Simulation summary

AgCuInF6 [C2/c]
functional: HSE06 hybrid DFT
calculated minimum direct band gap: 3.45 eV